HoNi2Al3 (P6/mmm): calculated and measured properties

Lattice constant a. Calculations give 8.99 Å with DFT (PBE). Measurements give 9.02 Å (HoNi2.6Ga2.4 type).

Lattice constant c. Calculations give 4.061 Å with DFT (PBE). In the lab it is 4.052 Å (HoNi2.6Ga2.4 type).